DFT results

ordered Sn₀.₅Si₀.₅O₂ (Cmmm, No. 65) was studied in SevenNet-l3i5+D3(BJ) (machine-learned potential), where its lowest Γ-point phonon frequency excluding acoustic modes (imaginary reported as negative) equals 135.7 1/cm.
MgHgZn2Te4 (P-4m2) (-0.75% uniaxial strain along [100]) was studied in PBE, where its lowest Γ-point phonon frequency excluding acoustic modes (imaginary reported as negative) equals 26.48 1/cm.